Calculated properties

Ni2GeO4 [Fd-3m, #227], -1% biaxial strain in the (001) plane by rigid-ion Morse (force field) → lowest Γ-point phonon frequency excluding acoustic modes (imaginary reported as negative) 158.3 cm-1
VTaCSe2 [P3m1], -0.75% biaxial strain in the (11-20) plane by r2SCAN+D3(BJ) → lowest Γ-point phonon frequency excluding acoustic modes (imaginary reported as negative) 108.4 cm-1
In2Al5P3Bi4 [R3m, #160], on the lattice of In2Al5P3Sb4 by DFT (r2SCAN) → lowest Γ-point phonon frequency excluding acoustic modes (imaginary reported as negative) 12.73 cm-1
lutetium chromium silicide LuCr2Si2 [I4/mmm, #139] by PET-OMat-S (machine-learned potential) → lowest Γ-point phonon frequency excluding acoustic modes (imaginary reported as negative) 58.18 cm-1
IrSiS [P21/c] by PET-MAD-S 1.6 (machine-learned potential) → lowest Γ-point phonon frequency excluding acoustic modes (imaginary reported as negative) 110.9 cm-1, lattice thermal conductivity at 300 K, averaged over x, y and z 28.41 W/m·K, average κL at 300 K (isotopically pure) 28.69 W/m·K
Kr [P63/mmc], at 1 GPa by DFT (LDA) → lowest Γ-point phonon frequency excluding acoustic modes (imaginary reported as negative) 39.18 cm-1
platinum lead selenide PtPbSe [Pca21, #29] by DFT (PBEsol) → lowest Γ-point phonon frequency excluding acoustic modes (imaginary reported as negative) 58.65 cm-1
BeCd5S4Se2 [Cm] by DFT (r2SCAN) → lowest Γ-point phonon frequency excluding acoustic modes (imaginary reported as negative) 37.62 cm-1, average high-frequency dielectric constant 5.645, polarization-averaged long-wavelength refractive index 2.376
titanium carbide Ti4C5 [I4/m, #87], on the lattice of Ti4N5 by PET-OMat-S (machine-learned potential) → lowest Γ-point phonon frequency excluding acoustic modes (imaginary reported as negative) -264.1 cm-1
Ag-La-Pt-Au compound AgLaPtAu [R3m, #160] by PET-MAD-S 1.6 (machine-learned potential) → lowest Γ-point phonon frequency excluding acoustic modes (imaginary reported as negative) 48.38 cm-1
ordered Mg0.25Cd0.25Zn0.5S [P-42m, #111] by PET-MAD-S 1.6+D3(BJ) (machine-learned potential) → lowest Γ-point phonon frequency excluding acoustic modes (imaginary reported as negative) 70.19 cm-1, lattice thermal conductivity at 300 K, averaged over x, y and z 11.47 W/m·K, κph(300 K) perpendicular to the c axis 11.46 W/m·K, lattice thermal conductivity κL along c at 300 K 11.51 W/m·K, average κL at 300 K (isotopically pure) 12.06 W/m·K
W-Ni compound W3Ni2 [C2/m, #12] by SevenNet-l3i5 (machine-learned potential) → lowest Γ-point phonon frequency excluding acoustic modes (imaginary reported as negative) 64.44 cm-1
BiSO3F [P21/m, #11] by SevenNet-l3i5 (machine-learned potential) → lowest Γ-point phonon frequency excluding acoustic modes (imaginary reported as negative) 35.78 cm-1
ordered Hf0.5Zr0.5MoGe [I4mm, #107] by DFT (r2SCAN) → lowest Γ-point phonon frequency excluding acoustic modes (imaginary reported as negative) 103.7 cm-1
BeMg4S3Te2 [R3m, #160] by DFT (r2SCAN) → lowest Γ-point phonon frequency excluding acoustic modes (imaginary reported as negative) 25.22 cm-1
Ti-W-Co compound Ti4WCo3 [P4/mmm, #123] by hybrid DFT (HSE06) → lowest Γ-point phonon frequency excluding acoustic modes (imaginary reported as negative) 76.21 cm-1